When the (0001) surface of CdGeI3 [P-31m] is calculated with r2SCAN+D4, the E_surf is 0.07 J/m^2.

When the La2AgAu (110) surface [Fm-3m] is calculated with PBE, the E_surf is 0.71 J/m^2.

We ran r2SCAN+rVV10 on the LiBa2I5 (211) surface [I4/mcm] (remark: perhaps lowered by a distortion) and found that its E_surf is 0.27 J/m^2.

We ran r2SCAN+rVV10 on the (100) surface of YAuTe [F-43m] (remark: perhaps lowered by a distortion) and found that its E_surf is 0.58 J/m^2.

When the Ac3Mg3Ni2Zn (21-30) surface [P-62m] (NSP calculation) is calculated with r2SCAN, the E_surf is 0.85 J/m^2.

We ran PBE on the RbNi2Se2 (001) surface [I4/mmm] and found that its E_surf is 0.27 J/m^2.

We ran r2SCAN on the ZnBe2O3 (010) surface [Cmc21] and found that its E_surf is 1.33 J/m^2.

We ran r2SCAN on the Hf2TcOs (111) surface [Fm-3m] and found that its E_surf is 2.95 J/m^2.

We ran PBE on the YRhPb (10-10) surface [P-62m] and found that its E_surf is 1.07 J/m^2.

We ran r2SCAN on the (001) surface of La2RuRhGe2 [P-4m2] and found that its E_surf is 0.44 J/m^2.

When the Pd8P (113) surface [P4/nmm] is calculated with r2SCAN, the E_surf is 1.54 J/m^2.

When the (102) surface of PdCd [P4/mmm] is calculated with PBE, the E_surf is 1.12 J/m^2.

When the YMgNi (010) surface [Cmcm] (NSP calculation) is calculated with PBE, the E_surf is 0.73 J/m^2.

We ran r2SCAN on the MgPt2Au (103) surface [P4/nmm] and found that its E_surf is 1.33 J/m^2.

When the HfTi2 (20-21) surface [P6/mmm] is calculated with r2SCAN, the E_surf is 2.02 J/m^2.

We ran r2SCAN+rVV10 on the ordered ZrTa0.5Nb0.5 (112) surface [Immm] and found that its E_surf is 1.92 J/m^2.

When the ordered Mg0.5Hg0.5O (01-12) surface [R-3m] is calculated with r2SCAN+rVV10, the E_surf is 0.69 J/m^2.

We ran PBE on the AcThN2 (0001) surface [R-3m] and found that its E_surf is 1.05 J/m^2.

We ran r2SCAN+rVV10 on the ZnGa2Sn2S8 (001) surface [P-4] and found that its E_surf is 0.13 J/m^2.

When the (001) surface of BaNiGa3 [I4mm] (no spin) is calculated with r2SCAN, the E_surf is 0.61 J/m^2.

When the YPdTe (110) surface [F-43m] is calculated with r2SCAN+rVV10, the E_surf is 0.59 J/m^2.

When the BaAgSb (10-13) surface [P63/mmc] is calculated with r2SCAN+rVV10 (remark: perhaps lowered by a distortion), the E_surf is 0.82 J/m^2.

When the Pt5AgP (001) surface [P4/mmm] (alt. termination) is calculated with r2SCAN, the E_surf is 1.50 J/m^2.

We ran r2SCAN+rVV10 on the LiScAu2 (331) surface [Fm-3m] and found that its E_surf is 1.31 J/m^2.

When the (311) surface of rock-salt LaO [Fm-3m] is calculated with r2SCAN+rVV10, the E_surf is 1.28 J/m^2.

When the LaZrTa5W3 (001) surface [P4/nmm] is calculated with r2SCAN, the E_surf is 0.71 J/m^2.

When the Chevrel-phase TlMo6Se8 (11-23) surface is calculated with r2SCAN, the E_surf is 0.36 J/m^2.

We ran r2SCAN on the (0001) surface of CdZrMo2S6 [P63/m] (another cut) (remark: may be polar) and found that its E_surf is 0.48 J/m^2.

When the Y2BiO2 (001) surface [I4/mmm] is calculated with r2SCAN, the E_surf is 1.00 J/m^2.

When the Ce4H(NH2)3N4 (010) surface [Cm] is calculated with r2SCAN+rVV10 (remark: perhaps lowered by a distortion), the E_surf is 1.00 J/m^2.

When the Ti2HgN (0001) surface [P63/mmc] (alt. termination) is calculated with r2SCAN, the E_surf is 1.86 J/m^2.

When the (110) surface of BaBe2Si2O7 [Pmn21] is calculated with r2SCAN, the E_surf is 0.93 J/m^2.